LaMgCuGa (F-43m)
functional: r2SCAN meta-GGA
interband ε2 (0.5 eV): 6.9
interband ε2 (0.75 eV): 16
interband ε2 (1 eV): 24
interband ε2 (1.25 eV): 26
interband ε2 (1.5 eV): 29
interband ε2 (2 eV): 20

L10 MnGa (P4/mmm)
functional: r2SCAN meta-GGA
interband ε2 (3 eV): 16
interband ε2 (5 eV): 8.6

SrAu4GaAl8 (P4mm)
functional: r2SCAN meta-GGA
interband ε2 (0.5 eV): 91
interband ε2 (0.75 eV): 53
interband ε2 (1 eV): 32
interband ε2 (1.25 eV): 18
interband ε2 (1.5 eV): 12
interband ε2 (2 eV): 6.8

Zr2Ir2In (P4/mbm)
functional: r2SCAN meta-GGA
interband ε2 (0.5 eV): 71
interband ε2 (0.75 eV): 52
interband ε2 (1 eV): 44
interband ε2 (1.25 eV): 39
interband ε2 (1.5 eV): 25
interband ε2 (2 eV): 18